DFT results

Crystal & System & Theory & Result \\
\hline
the reactant complex of the gas-phase ligand exchange InHF2 + AlH3 → InH2F + AlH2F & singlet & ωB97X-D3(BJ) & In-F distance (bond that the reaction breaks) 1.93 Å; In-F Mayer bond order (bond that the reaction breaks) 0.86; Al-H distance (bond that the reaction breaks) 1.77 Å; Al-H Mayer bond order (bond that the reaction breaks) 0.51; In-H distance (bond that the reaction forms) 1.89 Å; In-H Mayer bond order (bond that the reaction forms) 0.42 \\
reactant complex of the gas-phase ligand exchange InF3 + Si(CH3)3(N(CH3)2) → In(N(CH3)2)F2 + SiF(CH3)3 & spin multiplicity 1 & ωB97X-D3(BJ) & In-F distance (bond that the reaction breaks) 1.96 Å; In-F Mayer bond order (bond that the reaction breaks) 0.78; Si-N distance (bond that the reaction breaks) 1.82 Å; Si-N Mayer bond order (bond that the reaction breaks) 0.82; In-N distance (bond that the reaction forms) 2.21 Å; In-N Mayer bond order (bond that the reaction forms) 0.44 \\